Q: What does DFT (r2SCAN) give for BaAg2Ga3 in Cmcm?
A: The Ga–Ga nearest-neighbor distance is 2.61 Å, the shortest Ag–Ga distance is 2.65 Å and the shortest Ba–Ga distance is 3.48 Å.

Q: What does DFT (r2SCAN) give for Eu2O7SbTi in Ima2?
A: The shortest Ti–O distance is 1.82 Å, the shortest Sb–O distance is 1.98 Å and the shortest Eu–O distance is 2.26 Å.

Q: What does DFT (r2SCAN) give for AcO8RbW2 in C2/m?
A: The shortest W–O distance is 1.77 Å, the shortest Ac–O distance is 2.55 Å and the shortest Rb–O distance is 2.71 Å.

Task: estimate the DFT (r2SCAN) result for Al5Ca4Si6 in Cmc2_1.
Answer: Si–Si nearest-neighbor distance 2.41 Å, shortest Al–Si distance 2.46 Å and shortest Ca–Si distance 2.96 Å

Q: What does r2SCAN+rVV10 give for As2KSe4 in P-1?
A: The shortest As–Se distance is 2.38 Å, the Se–Se nearest-neighbor distance is 2.42 Å and the shortest K–Se distance is 3.28 Å.

Task: estimate the DFT (r2SCAN) result for Ce2O6RaSr in P2_1/m.
Answer: shortest Ce–O distance 2.23 Å, shortest Sr–O distance 2.55 Å and shortest Ra–O distance 2.77 Å

Task: estimate the DFT (r2SCAN) result for Al2Au5Sr in Immm.
Answer: shortest Au–Al distance 2.49 Å and shortest Sr–Au distance 3.35 Å

Q: What does DFT (r2SCAN) give for BaGaMg3 in P2_1/m?
A: The shortest Mg–Ga distance is 2.80 Å and the shortest Ba–Ga distance is 3.41 Å.

Task: estimate the DFT (r2SCAN) result for O6Rb2Sr2Te in C2/m.
Answer: shortest Te–O distance 1.96 Å, shortest Sr–O distance 2.49 Å and shortest Rb–O distance 2.84 Å

Q: What does DFT (r2SCAN) give for BiHo6O12 in R-3?
A: The shortest Bi–O distance is 2.10 Å and the shortest Ho–O distance is 2.21 Å.

Task: estimate the DFT (r2SCAN) result for BaO3Sn2 in Pnn2.
Answer: shortest Sn–O distance 2.02 Å and shortest Ba–O distance 2.59 Å

Q: What does r2SCAN+rVV10 give for Ba4PdBi2Sb2 in C2/m?
A: The shortest Pd–Sb distance is 2.63 Å, the Bi–Bi nearest-neighbor distance is 3.13 Å and the shortest Ba–Pd distance is 3.29 Å.

Q: What does DFT (r2SCAN) give for HfTiV4 in F-43m?
A: The V–V nearest-neighbor distance is 2.57 Å, the shortest Hf–V distance is 3.02 Å and the shortest Ti–V distance is 3.02 Å.

Q: What does r2SCAN+rVV10 give for C13H14N2O2 in P-1?
A: The shortest C–H distance is 1.08 Å, the shortest C–O distance is 1.22 Å, the shortest C–N distance is 1.34 Å, the N–N nearest-neighbor distance is 1.35 Å and the C–C nearest-neighbor distance is 1.38 Å.

Q: What does DFT (r2SCAN) give for Nb6TaW5 in Immm?
A: The shortest Nb–W distance is 2.79 Å and the shortest Ta–Nb distance is 2.82 Å.

Q: What does DFT (r2SCAN) give for Ir12NiRh3 in P4/mmm?
A: The Ir–Ir nearest-neighbor distance is 2.68 Å, the shortest Ni–Ir distance is 2.68 Å and the shortest Rh–Ir distance is 2.70 Å.